At the transition-state theory on ωB97M-V//r2SCAN+rVV10 level, the reaction Ru(tmm)(CO)3 → Ru(tmm)(CO)2* + CO (Ru(tmm)(CO)3 = tricarbonyl(trimethylenemethane)ruthenium) at a full inhibitor layer of butanoic acid (bound by nPrCOOH + OH* → C4H7O2* + H2O; 3.4 per nm²) on amorphous SiO₂ with 4.1×10¹⁴ OH/cm² (1.45 nm² slab cell, gas phase at 10 Pa) (remark: not checked against measurements; an unconfirmed saddle; one patch of a glass that a learned potential made; the separated products may be too high; the slab has a lower form; with estimated vibrations) shows a log10 of the net turnover frequency in s⁻¹ at 150 °C, neglecting competing reactions of -13.4, a log10 of the net turnover frequency in s⁻¹ at 250 °C, neglecting competing reactions of -11.2 and a log10 of the net turnover frequency in s⁻¹ at 350 °C, neglecting competing reactions of -9.6.
According to transition-state theory on optB88-vdW//r2SCAN+rVV10, the reaction HfCp2Cl2 → C10H9Cl2Hf* + H* (by C-H scission; HfCp2Cl2 = dichlorobis(cyclopentadienyl)hafnium) on clean (0001) facet of Ru (1.01 nm² slab cell, gas phase at 10 Pa) (remark: r2SCAN+rVV10 missed its lab check on sticking probabilities; a higher saddle may lie on the way; a lower path may exist; assumes that the H is carried off; other bonds change too; with estimated vibrations) has a log10 of the net turnover frequency in s⁻¹ at 150 °C, neglecting competing reactions of 4.1, a log10 of the net turnover frequency in s⁻¹ at 250 °C, neglecting competing reactions of 4.1, a log10 of the net turnover frequency in s⁻¹ at 350 °C, neglecting competing reactions of 4.0 and a log10 of the net turnover frequency in s⁻¹ at 450 °C, neglecting competing reactions of 4.0.
At the transition-state theory on ωB97M-V//r2SCAN+rVV10 level, the reaction N-H* + Mo(MeCp)(CO)2(NO) → N-Mo(CO)2(NO)* + MeCpH (Mo(MeCp)(CO)2(NO) = dicarbonyl(methylcyclopentadienyl)(nitrosyl)molybdenum) at a full inhibitor layer of acetic acid (bound by AcOH + NH2* → C2H3O2* + NH3; 4.3 per nm²) on amorphous Si₃N₄ with surface densities of 4.3 NH₂ and 4.3 NH per nm² (1.16 nm² slab cell, gas phase at 10 Pa) (remark: not checked against measurements; its edge-sharing tetrahedra may be unusually reactive; one patch of a glass that a learned potential made; the slab has a lower form; with estimated vibrations) shows a log10 of the net turnover frequency in s⁻¹ at 150 °C, neglecting competing reactions of -25.1, a log10 of the net turnover frequency in s⁻¹ at 250 °C, neglecting competing reactions of -20.7 and a log10 of the net turnover frequency in s⁻¹ at 350 °C, neglecting competing reactions of -17.8.
According to transition-state theory on optB88-vdW//r2SCAN+rVV10, the reaction [C2H3O2]* + WCl5 → Cl* + [C2H3O2]WCl4* at a full inhibitor layer of acetic acid (bound by AcOH + OH* → C2H3O2* + H2O; 5.4 per nm²), less one molecule per cell, on amorphous Al₂O₃ with 7.2×10¹⁴ OH/cm² (1.11 nm² slab cell, gas phase at 10 Pa) (remark: not checked against measurements; from a constrained structure, not a true saddle; one patch of a glass that a learned potential made; the product can fall back, so it assumes a further step that takes 1 s; the reference layer relaxed to a lower form; the slab has a lower form; with estimated vibrations) has a log10 of the net turnover frequency in s⁻¹ at 250 °C, neglecting competing reactions of -11.3, a log10 of the net turnover frequency in s⁻¹ at 400 °C, neglecting competing reactions of -11.4 and a log10 of the net turnover frequency in s⁻¹ at 550 °C, neglecting competing reactions of -11.9.